First-principles data

Q: What does PBEsol on HSE06 bands+SOC give for Al2GaN3 in I4/mmm?
A: The mean mobility of electrons over crystal directions at 300 K is 317.6 cm²/Vs, the basal-plane electron mobility at 300 K is 346.1 cm²/Vs, the c-axis component of the electron mobility tensor at 300 K is 260.7 cm²/Vs, the p-type carrier mobility at 300 K (orientational average) is 140.8 cm²/Vs, the in-plane (ab) hole mobility at 300 K is 125.7 cm²/Vs and the hole mobility μh along [001] at 300 K is 171.1 cm²/Vs.